Crystal  Space group  System  Functional  Result
Bi2Te3  R-3m  sheet, 2 layers  PBE+D3(BJ)  cleavage energy 0.46 J/m²
CsKF2  P4/mmm  (110) surface, 5.7 Å film  r2SCAN+D3(BJ)  ionization potential 5.45 eV